At the r2SCAN meta-GGA level, an O atom (of a hydroxyl; neighbours Ga at 2.05 Å (which has 4 O), In at 2.30 Å (6 O), In at 2.39 Å (5 O); H at 0.987 Å; 0.99 Å from the defect) at an O vacancy holding two H (charge +2; as one H on metal and a hydroxyl; the missing O was bonded to 2 In, 1 Ga and 1 Zn; nearest metals Ga at 1.7 Å, Zn at 2.0 Å, In at 2.6 Å, In at 2.9 Å and Ga at 3.1 Å) in low-density a-InGaZnO4 (ρ = 5.53 g/cm³) (remark: not checked against measurements; a learned potential made the glass; without the cell's charged background, about 0.2 eV higher per unit of positive charge; with the core hole its sign may differ) shows an initial-state O 1s core-level binding energy shift relative to the O average in the defect-free film of 1.18 eV and an O 1s BE shift (initial state only, same atom, defective minus pristine) of 1.36 eV.